[SevenNet-l3i5 (machine-learned potential)] TaNb4Mo5 (P4/mmm): G_Hill = 44.10 GPa, polycrystalline Young's modulus (Hill) = 124.1 GPa, single-crystal elastic constant C11 = 286.5 GPa, single-crystal elastic constant C12 = 189.8 GPa, single-crystal elastic constant C13 = 189.9 GPa, single-crystal elastic constant C33 = 286.9 GPa
[PBEsol] LuBiO₄ (P2/c, No. 13), (001) slab, 5.4 Å thick: conduction band minimum below the vacuum level = 6.08 eV
[r²SCAN] BaSr₂LaRuZnO₈ (Amm2, No. 38): atomic volume = 14.3 A^3/atom
[rMS-RPBEl] Hf₂NbVN₄ (Cm, No. 8), (010) slab, 4.7 Å thick: work function = 3.28 eV